Simulation summary

We ran hybrid DFT (HSE06) on the (100) surface of CaCu2Al2 (I4/mmm) (6.2 Å film) and found that its calculated band gap is 0.00 eV.
When Rb2CaSn2Se4 (C2/m) is calculated with HSE12s, the calculated band gap is 1.12 eV.
We ran rSCAN on V2AuS4 (Imm2) and found that its calculated band gap is 0.00 eV.
When V4W3 (I4/mmm) is calculated with hybrid DFT (HSE06), the calculated band gap is 0.00 eV.
We ran DFT-PBEsol on the (10-10) face of Ga₃Al₂SbN₃As₃ (P31m, trigonal) (5.1 Å film) (remark: doubtful: the cells may differ in a second way, such as a distortion that only some of them made, so their differences needn't come from the stated change) and found that its calculated band gap is 0.64 eV.
We ran hybrid DFT (HSE06) on a (11-20)-oriented slab of BaLaAu₄ (about 7 Å thick (on the ordered crystal's own axes), with Cu for the outermost Au) and found that its calculated band gap is 0.00 eV.
We ran DFT-PBEsol on the (001) face of Hf₃ZnGa₃ (C2/m, monoclinic) (12.3 Å film) and found that its calculated band gap is 0.00 eV.
We ran optB86b-vdW on BeCdO₂ (I-42d, tetragonal) and found that its calculated band gap is 1.53 eV.